First-principles data

r²SCAN predicts that SrIrZn<sub>3</sub> [P4/nmm, #129] has an interband ε<sub>2</sub> at 3 eV of 7.8 and an interband ε<sub>2</sub> at 5 eV of 6.4.

r²SCAN gives Fe<sub>3</sub>Co<sub>2</sub>Al<sub>3</sub> [R3m, #160] (remark: metallic, and in good metals electrons carry most of the heat) a B/G of 1.94, a longitudinal sound velocity of 6.48 km/s, a transverse elastic wave velocity v<sub>t</sub> of 3.58 km/s, a mean sound speed of 3.99 km/s, a Debye temperature of 526 K and a κ<sub>min</sub> of 1.5 W/(m K).

r²SCAN gives CuInCr<sub>4</sub>S<sub>8</sub> [R3m, #160] a ΔH<sub>f</sub> of -0.9 eV atom⁻¹.

r²SCAN predicts that HgCd2F6 [P42/mnm] has a theoretical smallest valence-to-conduction band separation at the same k-point of 2.41 eV and a bandgap calculated with spin–orbit coupling (SOC) of 2.30 eV.

r2SCAN+rVV10 gives Ag2Sn3Se4 [C2/m] a mean Bader effective charge Q<sub>B</sub> of Ag of 0.28 e, a mean Bader effective charge Q<sub>B</sub> of Sn of 0.93 e and a mean Bader effective charge Q<sub>B</sub> of Se of -0.84 e.

r2SCAN+U predicts that K<sub>2</sub>CrCl<sub>3</sub>F [Immm, #71] has a V/N of 24 A^3/atom.

r²SCAN predicts that Pd<sub>4</sub>AgTe [P2<sub>1</sub>/m, #11] has an interband ε<sub>2</sub> at 0.5 eV of 74, an interband ε<sub>2</sub> at 0.75 eV of 49, an interband ε<sub>2</sub> at 1 eV of 37, an interband ε<sub>2</sub> at 1.25 eV of 28, an interband ε<sub>2</sub> at 1.5 eV of 25 and an interband ε<sub>2</sub> at 2 eV of 17.

r²SCAN gives CeZnTl [P63/mmc] a 6s orbital population per Tl atom (occupied states) of 1.4, an occupied Tl 6s band center relative to the Fermi level of -6.95 eV, a 6p orbital population per Tl atom (occupied states) of 2.7 and an occupied Tl 6p band center relative to the Fermi level of -1.72 eV.